Task: estimate the r2SCAN result for a Li–Li defect pair (LiZn–LiZn) in InGaZnO4 [#10] (ordered cations, ground-state configuration in each charge state) (remark: the pair may not be bound; not checked against measurements).
Answer: lowest principal value of the elastic dipole tensor for q = -2, EF = E_VBM (positive = expansive) -12.3 eV, middle eigenvalue of the elastic dipole tensor, charge state -2, EF at the valence band maximum (positive for lattice expansion) -3.6 eV and P_max(q = -2, EF = E_VBM), largest eigenvalue of the elastic dipole tensor (positive = expansion) -1.6 eV

Q: What does r2SCAN+rVV10 give for an O atom (bonded to H and C; donating an H bond to O) of intact adsorbed hexafluoroacetylacetone (enol) on amorphous Al2O3 with 7.2 OH per nm² (coverage 0.90 per nm²) (remark: one small patch, and a learned potential made the glass; the surface is metastable, as it has a lower form)?
A: The r(O-H) is 1.06 Å, the r(O-C) is 1.27 Å, the H-to-acceptor separation in the H bond donated to oxygen is 1.44 Å and the perpendicular height above the outermost heavy atom of the adsorbate-free substrate is 0.6 Å.

Task: estimate the transition-state theory on RPBE//r2SCAN+rVV10 result for the etch step (*N)SiF3 + HCl(g) → *NH + SiClF3(g) (HCl breaking the last Si-N back bond; once the site has reacted with 2 HF) on β-phase Si3N4 (0001) surface functionalized with OH at 6.0 groups/nm² and NH at 6.0 groups/nm² (supercell cross-section 1.50 nm²) (remark: r2SCAN+rVV10 missed its lab check on barriers; the reference surface relaxed to a lower form; the surface is metastable, as it has a lower form).
Answer: base-10 logarithm of the reaction rate in s⁻¹ per unoccupied site, starting from the gaseous reactant at 1 Torr and 25 °C -18.1, base-10 logarithm of the reaction rate in s⁻¹ per unoccupied site, starting from the gaseous reactant at 1 Torr and 250 °C -9.4 and base-10 logarithm of the reaction rate in s⁻¹ per unoccupied site, starting from the gaseous reactant at 1 Torr and 600 °C -4.7

Task: estimate the r2SCAN+rVV10 result for rutile TiO2 with 1 Pb_Ti and 1 V_O per 8-f.u. cell (lowest-energy configuration in the search, zero-stress geometry, symmetry Cm) (remark: not checked against measurements; the rutile cell is partly reconstructed).
Answer: ECoN(Ti) 5.2, largest titanium shift from the ideal position 0.42 Å and largest oxygen shift from the ideal position 0.25 Å

Task: estimate the rev-vdW-DF2 result for the band of the O-C stretch of CH3 bonded to O (the lower in wavenumber of 2 such; 2 modes per cell) at the reacting site after the step O-H* + Hf(OMe)4 → O-Hf(OMe)3* + MeOH on hydroxylated (-111) face of monoclinic-phase HfO2 with singly coordinated OH at 2.3 nm⁻² and bridging OH at 2.3 nm⁻² (supercell cross-section 1.3 nm²) (remark: not checked against measurements; the product may have lower forms).
Answer: IR intensity per cell with the field normal to the surface 21 km/mol

Q: What does PBEsol give for tetragonal (P42/nmc) ZrO2 with Ba on 6.25% of the cation sites and Mo on 6.25% of the cation sites (stress-free, one quasi-random Zr28Ba2Mo2O64 cell) (remark: the same calculation in r2SCAN+rVV10 missed its lab check; the tetragonal cell is distorted, and is tetragonal only on average)?
A: The mean strain-clamped static permittivity, electronic plus ionic is 47.3, the lowest eigenvalue of the clamped static dielectric tensor is 26.1, the intermediate principal static dielectric constant at constant strain is 43.7 and the largest principal static relative permittivity ε^S is 72.1.

Q: What does scalar-relativistic Hartree-Fock give for an isolated neutral Be–V atom pair (spin-polarized (unrestricted), lowest state found) (remark: unlike r2SCAN's)?
A: The net unpaired electron count at an internuclear distance of 0.15 Å is 1, the net unpaired electron count at an internuclear distance of 0.2 Å is 3, the net unpaired electron count at an internuclear distance of 1.3 Å is 5 and the net unpaired electron count at an internuclear distance of 1.4 Å is 5.

Q: What does transition-state theory on optB88-vdW//r2SCAN+rVV10 give for the reaction HfCpCl3 → Hf(C5H5)Cl2* + Cl* (HfCpCl3 = trichloro(cyclopentadienyl)hafnium) on clean TiN (100) facet (in-plane cell area 1.16 nm², pressure of the gas 10 Pa) (remark: r2SCAN+rVV10 missed its lab check on sticking probabilities; the product can fall back, so it assumes a further step that takes 1 s)?
A: The log10 of the net rate per site in s⁻¹ at 150 °C, ignoring competing reactions is -0.8, the log10 of the net rate per site in s⁻¹ at 250 °C, ignoring competing reactions is -0.4, the log10 of the net rate per site in s⁻¹ at 350 °C, ignoring competing reactions is -0.2 and the log10 of the net rate per site in s⁻¹ at 450 °C, ignoring competing reactions is -0.1.

Q: What does r2SCAN+rVV10 give for wurtzite AlN with B on 25% of the cation sites, with the dopants filling adjacent basal planes in turn (stress-free, Al36B12N48 cell, uniform polarization reversal through the layered hexagonal structure) (remark: this method missed its lab check; real films switch at far lower fields)?
A: The theoretical intrinsic coercivity from the steepest slope of the polarization-reversal path, forward is 57.4 MV/cm and the Ec,int from the path's maximum slope, backward direction is 57.3 MV/cm.

Q: What does HSE06 give for Ir incorporated on the Ge sublattice (IrGe) in zinc-blende GeSi [#216]?
A: The closest iridium–silicon distance, charge state -1 is 2.27 Å and the displacement of Ir from the lattice site in charge state -1 is 0.25 Å.

Q: What does optB88-vdW//r2SCAN+rVV10 give for the reaction AcOH → OAc* + H* (by O-H scission; AcOH = acetic acid) on clean (110) surface of tungsten (simulation cell cross-section 1.13 nm²) (remark: r2SCAN+rVV10 missed its lab check on barriers; the adsorbed molecule has a nearly broken bond)?
A: The activation barrier relative to the adsorbed state is 0.86 eV.

Task: estimate the r2SCAN+rVV10 on r2SCAN geometries result for an additional lanthanum atom in the amorphous Si2N2O matrix (+1 charge state, average over supercells) (remark: not checked against measurements; a learned potential made the glass; the guest binds to a flaw of the glass in some cells; a lower path may be missing).
Answer: ΔE‡ for 10 Å migration from the lowest-energy site 6.50 eV

Q: What does HSE06 give for N incorporated on the O sublattice (NO) in cuprite Cu2O (chemical potentials referenced to the elemental phases) (remark: not checked against measurements)?
A: The formation energy (EF = Eg/2) is 2.84 eV, the lowest-formation-energy charge state at midgap is -1 e, the E_form at the VBM (q = +1) is 3.07 eV, the E_form at the VBM (q = 0) is 3.25 eV and the E_form at the VBM (q = -1) is 3.85 eV.

Task: estimate the RPBE ΔSCF on r2SCAN+rVV10 geometries result for a W atom (in Cl3W; bonded to 3 Cl, and to 3 Ru of the surface) of reacted WCl5 (split into Cl3W (on Ru) and 2 × Cl (on Ru)) on pristine ruthenium (0001) substrate (surface coverage 0.99 nm⁻²) (remark: not checked against measurements; other products may be lower; less sure for a transition metal in a compound).
Answer: tungsten 4f7/2 core-electron binding energy shift (ΔCEBE) from W bonded to 6 F in gaseous WF6, after addition of the work function of the surface without adsorbate -8.31 eV

Task: estimate the r2SCAN+rVV10 result for polar Pca2₁ Hf0.5Zr0.5O2 containing Ca on 3.12% of cation sites together with compensating O-site vacancies on 1.56% of O sites ((001) thin film under +3% biaxial strain, one quasirandom Zr16Hf15CaO63 supercell).
Answer: ECN of O 3.2 and average bond length lav of O 2.150 Å

Q: What does LC-ωPBE-D3(BJ)/SMD//B3LYP-D4 with no outer waters give for the aqueous conversion of [ScF2(H2O)4]⁺ (octahedral, singlet) to [ScF2(H2O)5]⁺ (pentagonal bipyramidal, singlet) (any H2O consumed or released counted as liquid water) (remark: not checked against measurements)?
A: The standard Gibbs free energy change at 25 °C is 26.1 kJ mol⁻¹.

Q: What does r2SCAN+rVV10 give for the reaction Si-C + NH3 → Si-NH2 + H-C of one molecule with one Si-C bond in amorphous hydrogenated silicon carbonitride (a-SiCN:H) containing 21 at.% hydrogen (Si46N32C26H28 model) (at one 1.91 Å bond picked as typical, with the attacked Si bonded to 2 N and 2 C, and the leaving C to 4 Si at angles of 98°, 118° and 137° to the bond, with the molecule beside it, before it reacts) (remark: the glass is a bond-switching model)?
A: The Bader charge on the attacked Si atom is 2.79 e, the Bader charge on the leaving C atom is -2.70 e, the Bader charge of the nitrogen from the molecule is -1.21 e and the transferred-H Bader charge is 0.41 e.

Task: estimate the PBE0-D3(BJ)//ωB97X-D3(BJ) result for gaseous WF2(OH) (name: difluoro(hydroxo)tungsten) (remark: not checked against measurements; a ground state's spin is unsure).
Answer: vertical ionization energy 8.56 eV, IE_ad 7.74 eV, EA_v 0.90 eV and adiabatic electron affinity 0.96 eV

Q: What does RPBE//r2SCAN+rVV10 give for the reaction GaH(g) + H* → GaH2* (insertion in a surface bond) at a surface N atom on GaN (000-1) face covered with adsorbed hydrogen (0.75 ML H coverage, 1.05 nm² surface cell) (remark: not checked against measurements)?
A: The Ea from the adsorbed state is 1.24 eV, the TS energy vs. separated reactants is 0.43 eV and the ΔE‡_rev is 1.30 eV.

Task: estimate the a mean-field microkinetic model on rev-vdW-DF2 (worse than guessing on published processes) result for thermal ALD of molybdenum films on Mo(110) from MoOCl4, with (CH3)3CNH2 as the second reactant (doses: 10 Pa for 2 s then 100 Pa for 10 s, with 5 s purges) (remark: this model missed its lab check; saturation is unsure, as dense layers rebuild the surface; no growth of Mo, with solid MoCl2 favoured; that may be false, as this functional puts deposition too far uphill; not yet steady).
Answer: net GPC (Mo, 100 °C) 0.00 atoms/nm²

Task: estimate the r2SCAN+rVV10//rev-vdW-DF2 result for surface decomposition of Mo(OH)* to MoO* + H* on the Si termination of Mo3Si(110) (remark: the same calculation in rev-vdW-DF2 missed its lab check; the barrier may be too low, as DFT didn't follow the whole path).
Answer: activation barrier relative to the adsorbed reactant 1.50 eV

Q: What does transition-state theory on CCSD(T)//PBE0-D3(BJ) give for the gas-phase reaction Pb(OiPr)2 → PbH(OiPr) + Me2CO (remark: not checked against measurements; the saddle lies below the separated products)?
A: The log10 of the HPL rate constant k∞ in s⁻¹ at 200 °C is 1.5, the log10 of the HPL rate constant k∞ in s⁻¹ at 300 °C is 3.6 and the log10 of the HPL rate constant k∞ in s⁻¹ at 400 °C is 5.1.

Task: estimate the PBEsol result for wurtzite Ga0.75Sc0.25N containing 33.3 at.% aluminum relative to total cations (σ = 0, monodomain, single SQS configuration, Ga20Al16Sc12N48) (remark: not checked against measurements).
Answer: stiffness tensor element c11 297 GPa, stiffness tensor element c12 141 GPa, stiffness tensor element c13 120 GPa, stiffness tensor element c33 246 GPa and stiffness tensor element c44 84 GPa

Task: estimate the transition-state theory on HSE06-D3(BJ)//r2SCAN+rVV10 result for the reaction Si2H6(g) → SiH3* + SiH3* (dissociative adsorption) at the two atoms of the upper terrace's last dimer (bare Si and bare Si) on Si(001)-(2×1) with SB steps having rebonded edges and H passivation away from the reaction site (periodic surface cell, 4.73 nm²) (remark: r2SCAN+rVV10 missed its lab check on barriers).
Answer: log10(k/s⁻¹) from the adsorbed state at 800 °C 10.0 and log10(k/s⁻¹) from the adsorbed state at 1000 °C 10.4

Task: estimate the r2SCAN+rVV10 result for the reaction P-O + HF → P-F + H-O of one molecule with one P-O bond in amorphous phosphosilicate with a 1:8 phosphorus-to-silicon atom ratio (represented by Si32P4O74) (for cleavage of one 1.58 Å bond selected for a low transition-state energy, where the attacked P has 4 O neighbors and the departing O has 2 P neighbors, with an P–O–P angle of 132°) (remark: barely checked against measurements; the glass is a bond-switching model; other bonds change too; probably about 0.2 eV too low, to judge by coupled cluster on molecules; the highest of 3 saddles; the molecule is no longer intact at the start; the H passes by way of another atom; a higher saddle may lie on the way).
Answer: transition-state energy above the molecule's lowest state beside the bond 0.76 eV

Task: estimate the r2SCAN+rVV10 result for (111)-oriented bixbyite In2O3 with 5.1 oxygen atoms per nm² of its clean surface exchanged for bromine at 2 Br per O (1.78 nm^2 surface supercell) (remark: a rebuilt layer, which a real surface needn't reach).
Answer: mean Bader charge on the unmodified surface, lifted In bonded to 2 added Br 1.89 e and final mean Bader charge on lifted surface In with 2 bonds to added Br 1.68 e

Task: estimate the ωB97M-V/SMD//B3LYP-D4 result for the reaction in water in which HO2⁻ retains its O–O bond while cleaving the Si–O bond of a Si(OH)3-OSi(OH)3 cluster used to model SiO2 (3 additional explicit H₂O, etchant at 1 mol L⁻¹, associative reaction path) (remark: this method missed its lab check).
Answer: relative Gibbs energy of the pre-reactive complex (25 °C, separated reactants as zero) -23.5 kJ mol⁻¹, free energy of TS1 (Si–O formation with H transfer) relative to the isolated reactants at 25 °C 16.6 kJ mol⁻¹, free energy of the adduct intermediate relative to the isolated reactants at 25 °C -5.4 kJ mol⁻¹, free energy of the second transition state (Si–O bond breaking) relative to the isolated reactants at 25 °C 35.2 kJ mol⁻¹ and G(product complex) − G(separated reactants) at 25 °C 3.9 kJ mol⁻¹

Task: estimate the r2SCAN+rVV10 result for ZrO2 in the tetragonal P42/nmc phase with 12.5% titanium substitution on the cation sublattice (epitaxially strained to the (111) plane of the polar phase at 0% biaxial strain, in its own lowest-energy orientation, single Zr28Ti4O64 SQS) (remark: the tetragonal cell is distorted, and is tetragonal only on average).
Answer: density 5.831 g/cc and effective polar optical phonon frequency 215 1/cm

Q: What does HISS give for a vacancy of O next to interstitial H in β-Ga2O3 [C2/m] (on the O site with 3 Ga neighbours at a mean 1.91 Å, net spin 1 μB at charge +2 and 0 μB at charge +1, in a metastable form at charge +1) (remark: one charge is never the lowest (negative U); the pair isn't bound at some charges; such values missed their lab check)?
A: The classical (Franck-Condon) emission energy for radiative electron capture at charge +2 is 1.06 eV and the vertical absorption energy for exciting an electron from the defect at charge +1 to the conduction band is 3.90 eV.

Task: estimate the HSE06 on r2SCAN geometries result for a Zn atom (bonded to 6 O; to 4 O without the defect; 2.66 Å from the defect) at interstitial H (charge -1; as a hydroxyl; nearest metals Zn at 2.2 Å, Zn at 2.7 Å, In at 2.7 Å, Zn at 2.7 Å and Zn at 2.8 Å) in amorphous multicomponent oxide with In, Ga and Zn cations in a mole ratio of 1:1:4 (remark: such values missed their lab check; a learned potential made the glass; it may ionize in a larger cell; metals trap two of the electrons, and in HSE06 such forms are almost never as stable as charge +1; the sign means little, as η is near 1).
Answer: ⁶⁷Zn quadrupole coupling constant (C_Q) 23.7 MHz

Q: What does a collision-limit estimate on CCSD(T)//PBE0-D3(BJ) give for the gas-phase reaction Sn(OEt)2 → Sn(OEt) + OEt (remark: not checked against measurements)?
A: The maximum possible log10 k∞ at 200 °C, k∞ in s⁻¹ is -18.7, the maximum possible log10 k∞ at 300 °C, k∞ in s⁻¹ is -12.0 and the maximum possible log10 k∞ at 400 °C, k∞ in s⁻¹ is -7.2.

Q: What does r2SCAN+rVV10 give for a neutral N atom on C's site in 4H-SiC (11-20) surface with all dangling bonds capped by H (periodic surface cell, 1.07 nm²)?
A: The mean N–host bond length with N in the top atomic layer is 1.88 Å, the mean N–host bond distance with N in the 3rd atomic layer is 1.91 Å, the mean length of the N atom's bonds to the host (in the fourth atomic layer) is 1.92 Å, the mean length of the N atom's bonds to the host (in the fifth atomic layer) is 1.92 Å and the mean length of the N atom's bonds to the host (in the top atomic layer, without that site's H) is 1.76 Å.